At the DFT (PBEsol) level, the neutral fluorine vacancy (V<sub>F</sub>) (site 3 of 3) in monoclinic CuZnF<sub>5</sub> (C2/c) (28-atom cell) (remark: not the ground state; doubtful: the moment doesn't fit the electron count, so bands are partly filled on this k-mesh) shows a density of states within about 0.4 eV of the Fermi energy of 0.289 states/eV per atom, a spin polarization around the Fermi energy of 0.47 %, a total spin moment per cell of 6.375 μ_B and a highest spin magnetic moment among all atomic sites of 0.995 μ_B. At the DFT (r2SCAN) level, monoclinic Ru<sub>2</sub>Cu<sub>3</sub>Al<sub>5</sub> (C2/m) shows a density of states within about 0.4 eV of the Fermi energy of 0.296 states/eV per atom. At the HISS level, CrPd2Au (P4/mmm) (remark: doubtful: the run may have ended in a false, metastable or unconverged electronic or spin state) shows a density of states within about 0.4 eV of the Fermi energy of 0.451 states/eV per atom, a spin polarization around the Fermi energy of 46.60 % and a highest spin magnetic moment among all atomic sites of 4.078 μ_B. At the hybrid DFT (HSE06) level, a copper atom occupying a ruthenium lattice site (Cu<sub>Ru</sub>) (site 2 of 3) in orthorhombic La<sub>2</sub>Ru<sub>3</sub>CoGa<sub>4</sub> (C222) (1 in 9) (remark: doubtful: the average over energy may be far from the value at the Fermi level itself, and can even change the other way) shows a density of states within about 0.4 eV of the Fermi energy of 0.331 states/eV per atom. At the DFT (PBEsol) level, the neutral nickel vacancy (V<sub>Ni</sub>) (next to 4 Co, 6 Ni and 2 Pt) in orthorhombic Co<sub>2</sub>PtNi<sub>3</sub> (Amm2) (36-atom cell) shows a density of states within about 0.4 eV of the Fermi energy of 1.197 states/eV per atom, a spin polarization around the Fermi energy of -64.13 %, a total spin moment per cell of 34.87 μ_B and a highest spin magnetic moment among all atomic sites of 1.868 μ_B. At the hybrid DFT (HSE06) level, Ag substituting for In in Yb2InGe2 (P4/mbm) (1 in 6) (remark: doubtful) shows a density of states within about 0.4 eV of the Fermi energy of 0.426 states/eV per atom. According to DFT-LDA, SnGe6Si (Cm) has a density of states within about 0.4 eV of the Fermi energy of 0.067 states/eV per atom. According to DFT (r2SCAN), the neutral zinc vacancy (V<sub>Zn</sub>) in tetragonal SrZn<sub>4</sub>Si<sub>3</sub> (P4/mmm) (32-atom cell) has a density of states within about 0.4 eV of the Fermi energy of 0.232 states/eV per atom. According to DFT (PBEsol), a beryllium atom occupying a platinum lattice site (Be<sub>Pt</sub>) in orthorhombic PtSi (1 in 16) has a density of states within about 0.4 eV of the Fermi energy of 0.247 states/eV per atom. According to hybrid DFT (HSE06), CoNiPt2Se8 (P1) has a density of states within about 0.4 eV of the Fermi energy of 0.158 states/eV per atom. According to DFT (r2SCAN), a substitutional rhenium impurity (Re<sub>Ta</sub>) in bcc Ta (1 in 32) has a density of states within about 0.4 eV of the Fermi energy of 1.186 states/eV per atom. At the DFT (PBEsol) level, orthorhombic La<sub>3</sub>In<sub>5</sub> (Cmcm) shows a density of states within about 0.4 eV of the Fermi energy of 0.764 states/eV per atom.